Simulation summary

| compound | system | method | remark | ¹⁷O quadrupole coupling constant (C_Q) [MHz] |
|---|---|---|---|---|
| amorphous InGaZnO$_4$ (a-InGaZnO$_4$) | O atom (bonded to 1 In, 2 Ga and 1 Zn; 2.74 Å from the defect) at an O vacancy (charge +2; the missing O was bonded to 2 In and 2 Ga; nearest metals Ga at 2.2 Å, In at 2.3 Å, Ga at 2.3 Å, In at 2.7 Å and Zn at 3.0 Å) | HSE06 on r2SCAN geometries | such values missed their lab check; a learned potential made the glass; includes a lasting rearrangement of the glass | -3.48 |